elementary step SiF₃CH₃* → CH₃* + SiF₃* over silicon-terminated ZrSi₂(021) indexed with c < a < b by optB88-vdW//rev-vdW-DF2 (remark: the same calculation in rev-vdW-DF2 missed its lab check) → intrinsic activation energy of the surface step, from the adsorbed reactant 1.52 eV, transition-state energy referenced to the vapor-phase reactant 1.15 eV